DFT results

vdW-DF3-opt2 run on La2SbCl2 (space group R-3m) finished: magnetization M = 0.0 μB per atom
r2SCAN meta-GGA run on NaOH (space group Cmc21) finished: magnetization M = 0.0 μB per atom
r2SCAN meta-GGA run on ordered K0.5Na1.5O (space group C2/m) finished: magnetization M = 0.0 μB per atom
DFT (PBE) run on rock salt ScSb (space group Fm-3m) finished: magnetization M = 0.0 μB per atom
r2SCAN meta-GGA run on La2ThPO4 (space group P2/m) finished: magnetization M = 0.0 μB per atom
r2SCAN meta-GGA run on CaBe3O4 (space group Ama2) finished: magnetization M = 0.0 μB per atom
r2SCAN meta-GGA run on AcTlGe (space group Imma) finished: magnetization M = 0.0 μB per atom
r2SCAN meta-GGA run on PtIn (space group Pnma) finished: magnetization M = 0.0 μB per atom